DFT results

r²SCAN run on Si solutes at the coherent Σ3 (112) twin, tilt axis [1-10], in bcc Mo, substitutional at Mo site, 2.74 solute atoms/nm² finished: shortest silicon-molybdenum distance = 2.64 angstrom, Si solute Bader net charge = -0.57 e, change in grain boundary normal expansion with respect to the clean boundary = -0.07 angstrom